First-principles data

| Formula | Symmetry | Case | experimental value | Method | Result |
|---|---|---|---|---|---|
| PdNiGe | Amm2 | - | - | MACE-MPA-0 (machine-learned potential) | bulk modulus 152 GPa |
| α-Zr | P63/mmc | (0001) facet, film thickness 10.3 Å | Zr (P63/mmc): work function 4.05 eV (thermionic) | r2SCAN | work function 4.3 eV |